Simulation summary

Task: estimate the harmonic transition-state theory on r2SCAN+rVV10//rev-vdW-DF2 result for N₂O* dissociation into NO* + N* on the Ir(111) surface at an acac coverage of 3.1 nm⁻² (1.61 nm² cell, acac: acetylacetonate) (remark: the same calculation in rev-vdW-DF2 missed its lab check on clean surfaces' barriers; the layer rearranges into a lower form than its reference; the layer has a lower arrangement that the search missed; the barrier may be far too high, as the path may not begin at the reactant's lowest pose; the search may have missed a lower arrangement of the layer).
Answer: log10(k_rev/s⁻¹) at 300 °C, per site at unit coverages -1.9

Q: What does DD-r2SCAN give for a Se substitutional neighboring a Ni interstitial in diamond cubic Si (lowest-energy configuration for each charge state)?
A: The (+1/0) donor level above the valence band is 0.68 eV, the shift per unit pressure of the (+1/0) defect level measured from the valence band edge, ET − EV is -19 meV/GPa and the pressure dependence of the (+1/0) level depth below EC, d(EC − ET)/dP is 2 meV/GPa.

Q: What does DD-PBE0 on HSE06 geometries give for a C atom occupying an O lattice site neighboring a Ga atom occupying a Hf lattice site in ZrHfO₄ in Pc (polar orthorhombic polymorph, (001) planes occupied alternately by hafnium and zirconium, net charge 0, electron spin 1/2, at the oxygen position averaging 2.11 Å from 2 Hf and 1 Zr, symmetry close to C1) (remark: this charge is never the stable one)?
A: The integrated spin density summed over all C sites is 0.75 electrons, the integrated spin density summed over all Ga sites is 0.01 electrons, the integrated spin density summed over all Hf sites is 0.02 electrons, the integrated spin density summed over all O sites is 0.20 electrons and the integrated spin density summed over all Zr sites is 0.02 electrons.

Q: What does HSE06 on r2SCAN geometries give for an In atom (bonded to 6 O at 2.10 to 2.36 Å) in indium gallium oxide (amorphous, 1 In per 2 Ga) (quenched sample no. 7, free of defects) (remark: such values missed their lab check, which had only other elements; a learned potential made the glass)?
A: The ¹¹⁵In nuclear quadrupole coupling constant (C_Q) is 262 MHz.